DFT (PBE) predicts that Cd1 O6 Sn2 Zn1 (space group R3, No. 146) has an effective mass of electrons of 0.18 m_e. PBE+D4 gives Li$_{3}$PSe$_{4}$ (lithium tetraselenophosphate) (space group I$\bar{4}$2m, No. 121) (remark: doubtful) an effective mass of electrons of 1.01 m_e.